| compound | space group | case | theory | computed band gap E_g [eV] | experimental value |
|---|---|---|---|---|---|
| magnesium metastannate | P2_1/m | ε_biax = -3% in the (001) plane | HSE06+D3(BJ) | 3.21 | MgSnO3 (phase not stated): optical gap = 3.38 eV (film, direct allowed, spray-deposited from 1:1 Mg:Sn solution, annealed at 500 C, Tauc plot) |
| ordered W0.5Mo2.5Al | P-4m2 | - | HSE06 | 0.00 | - |